Compound; Space group; Method; Volume per atom [A^3/atom]
Ag7 F32 Gd1 O8 Ti1 V7; No. 1; DFT-r2SCAN; 12.9
ordered Na₀.₈₇₅Li₀.₁₂₅; No. 129; DFT-r2SCAN; 35.6
C9 Cr2 P4 Si9; No. 160; DFT-r2SCAN; 11.3
LiCaB9; C2/m; DFT-r2SCAN; 9.8
Al2 Pd1 Pt1; No. 123; r2SCAN+rVV10; 14.2
As15 Au1 Ga15 I1; No. 8; r2SCANh; 23.3
Hg1 Mn1 O12 Te3; No. 3; r2SCAN+U; 13.6
Ni1 Ta1; No. 63; DFT-r2SCAN; 14.3